* ordered Zr<sub>0.75</sub>Ti<sub>0.25</sub>As(100) surface (Pm-3m): the study of adsorption in HSE06+D4 (starting from r²SCAN's structures) (remark: on one of two sides that nearly tie) H adsorption energy (HSE06+D4) 0.18 eV, HSE06-D4 adsorption energy of OH -1.134 eV, HSE06-D4 adsorption energy of H relative to that of OH 1.31 eV
* ThCu<sub>3</sub>(010) surface (Cmcm): the study of adsorption in HSE06+D4 (starting from r²SCAN's structures) H adsorption energy (HSE06+D4) -0.89 eV
* Rh<sub>5</sub>Al<sub>2</sub>As(201) surface (Pbam): the study of adsorption in HSE06+D4 (starting from r²SCAN's structures) H adsorption energy (HSE06+D4) -0.99 eV, HSE06-D4 adsorption energy of CO -2.44 eV, HSE06-D4 adsorption energy of H relative to that of CO 1.45 eV
* Pb<sub>3</sub>Bi<sub>2</sub>Te<sub>6</sub>(0001) surface (R-3m): the study of adsorption in HSE06+D4 (starting from r²SCAN+rVV10's structures) H adsorption energy (HSE06+D4) 1.21 eV